DFT results

At the DD-RSH-CAM level, Ir_Ge in zinc-blende GeSi (remark: not converged with the cell's size; unreliable, as a larger cell changes the relaxation energy greatly) shows an average phonon energy for hole capture in charge state -1 of 30 meV.